Calculated properties

According to DFT-HSE06, Zn2CdC3N6 (space group C2/m) has a calculated band gap of 3.49 eV.
According to GAM, MgHf3N4 (space group Pm-3m) (+3.6% shear strain between [001] and [110]) has a calculated band gap of 0.00 eV.
At the DFT-r2SCAN level, Y2AsN (space group P4/mmm) (at 5 GPa) shows a calculated band gap of 0.00 eV.
At the DD-r2SCANH level, SrCa2As2 (space group P-3m1) shows a calculated band gap of 2.53 eV.
At the r2SCAN+D3(BJ) level, 3R-tantalum disulfide (-3% uniaxial strain along [0001]) shows a calculated band gap of 0.00 eV.
At the DFT-HSE06 level, ordered Ba0.25Sr0.75O (space group Pm-3m) (at 2 GPa) shows a calculated band gap of 3.82 eV.
According to TPSS, K2PtSe2 (space group Immm) (+2.25% shear strain between [100] and [010]) has a calculated band gap of 1.03 eV.
At the DFT-r2SCAN level, NbCo2Si2 (space group I4/mmm) shows a calculated band gap of 0.00 eV.
According to optB86b-vdW, AuRhIn2 (space group P4/mmm) (on the lattice of IrRhIn2) has a calculated band gap of 0.00 eV.
According to HISS, Nb2Ru (space group I4/mcm) (on the lattice of Nb2Fe) has a calculated band gap of 0.00 eV.
According to DFT-HSE06, In2GaP3 (space group P3m1) (-2.25% biaxial strain in the (0001) plane) has a calculated band gap of 1.51 eV.
At the rSCAN level, LaCaSi4 (space group P6/mmm) shows a calculated band gap of 0.00 eV.